compound  space group  method  result
U2TeSe2  Pnma  r2SCAN+rVV10  net moment 0.00 μB/atom
Nb2C  P-3m1  PBE  volume 14.2 Å³/atom
Lu₂CuMnO₅  No. 31  r2SCAN  volume 13.0 Å³/atom
kotulskite (PdTe)  P63/mmc  PBE  net moment 0.00 μB/atom